Computed values

We ran HSE06 on a Fe<sub>i</sub> center in α-alumina (charge state +3, 1 unpaired electron) and found that its d_Fe–O (6 nearest O) is 1.89 angstrom, its stretching force constant between iron and each of its 6 nearest oxygen atoms is 11.5 eV/Å², its d_Fe–Al (2 nearest Al) is 2.27 angstrom and its stretching force constant between iron and each of its 2 nearest aluminum atoms is 10.4 eV/Å².
When a C atom (in C2H6Ga; bonded to 3 H and Ga; one of 2 alike) of the adsorbed product of the step N-H* + GaMe3 → N-GaMe2* + CH4 on TiN(111), with a full layer of NH in the places of the next N (coverage 1.08 per nm²) is calculated with PBEsol ΔSCF on r2SCAN+rVV10 geometries (remark: not checked against measurements; an idealized termination; the product may have lower forms; the hole is probably overscreened in this small cell), the E<sub>B</sub>(C 1s) + Φ(adsorbate-free surface) − E<sub>B</sub>(C 1s, C bonded to 3 H and Ga in gas-phase GaMe3) is -2.66 eV.
We ran LDA on PBEsol geometries on randomly placed Ir atoms on Ti sites in TiSi2 (Fddd) (11.9 per 100 lattice sites, or 36% of the Ti sites) (remark: a cell changed shape, which a film might not allow) and found that its Fermi-level DOS per atom is 0.34 states/(eV atom).
We ran r2SCAN+rVV10 on the reaction H2O(g) → O(surface) + H2(g) on H-terminated Ge(111) (one H per top Ge) with 0.8 O per nm² adsorbed (1.25 nm² slab cell) (remark: this method missed its lab check on metals) and found that its average reaction energy from zero to this coverage is -0.04 eV.